| Crystal | Symmetry | Method | Result |
|---|---|---|---|
| palladium phosphide (PdP$_2$) | Pa-3 | r2SCAN | energy separation between the two highest valence bands 0.62 eV |
| Rb5Rh2O6 | C2/c | r2SCAN | average partial charge on rubidium by Bader partitioning 0.83 e; average partial charge on rhodium by Bader partitioning 1.16 e; average partial charge on oxygen by Bader partitioning -1.08 e |